Computed values

NaAg2CrCl6 (P2_1/c, no. 14) by r²SCAN+U => Cr local moment 2.75 μ_B
LaY2Ag4Sn4 (Immm, no. 71) by r²SCAN => 5d-projected local density of states at the Fermi level per eV per lanthanum atom 0.41, 4f-projected local density of states at the Fermi level per eV per lanthanum atom 0.044, 4d-projected local density of states at the Fermi level per eV per yttrium atom 0.42, 4d-projected local density of states at the Fermi level per eV per silver atom 0.043, 5s-projected local density of states at the Fermi level per eV per tin atom 0.012, 5p-projected local density of states at the Fermi level per eV per tin atom 0.19
Ru2NbIn (P4/mmm) by r²SCAN => average QTAIM charge of Ru -0.91 e, average QTAIM charge of Nb 1.35 e, average QTAIM charge of In 0.46 e
Zr2ZnAl (Cmmm, no. 65) by r²SCAN => optical absorption per unit volume of a small spherical particle in water between 400 and 700 nm 15 μm²/μm³, optical absorption per unit volume of a small spherical particle in water between 700 and 1350 nm 6.3 μm²/μm³
Ca4PtGa3 (Pmm2, no. 25) by r²SCAN => real part of the dielectric constant at a wavelength of 633 nm -4.9, imaginary part of the dielectric function at 633 nm 13
Y2BiF11 (Ibam, no. 72) by r²SCAN => effective mass of electrons along the crystallographic b axis 1.1 m0, effective mass of electrons along the crystallographic c axis 1.1 m0, conduction-band effective mass along a 1.5 m0
Rb2Nb(IO3)6 (R-3) by r²SCAN => E_hull 22 meV/atom, cohesive energy 3.30 eV/atom, mass per unit volume 4.88 g/cm3, formation enthalpy with spin-orbit coupling -0.820 eV/atom
Ba4Ni3CoS8 (Amm2, no. 38) by r²SCAN => number of 3p electrons per sulfur atom in filled states 5.1, S 3p-band center vs. EF (occupied states) -3.07 eV
Ca3PdSb3 (C2/m) by r²SCAN+rVV10 => NN Pd–Sb separation 2.67 Å, shortest Sb–Sb distance 3.02 Å, NN Ca–Sb separation 3.11 Å, NN Ca–Pd separation 3.17 Å
La2Au5Al3 (Ibam) by r²SCAN => width of the energy range where the principal components of Re ε differ in sign 0.00 eV, average interband contribution to Im(ε) in the 800–2500 nm range 48
FrF3 (P2_12_12_1, no. 19) by r²SCAN => r2SCAN band gap without spin-orbit coupling 2.80 eV
C2H5CuINS (P31c, no. 159) by r²SCAN+rVV10 => conduction-band effective mass 1.10 m0